Computed values

Q: What does PBEsol give for LaRu2FeO6 in R3?
A: The net spin moment is 0.30 Bohr magnetons per atom.

Q: What does TPSS give for Pd2Pt3Rh in #123?
A: The density of states within about 0.2 eV of the Fermi energy is 1.871 states/eV per atom.

Task: estimate the MACE-MPA-0 (machine-learned potential) result for ZnHgMg2S4 in #160.
Answer: ΔE_f -0.93 eV atom⁻¹

Task: estimate the PET-OMat-S (machine-learned potential) result for Al3NiPt in P3m1.
Answer: lowest ω_opt(Γ) (< 0 if imaginary) 142.1 cm-1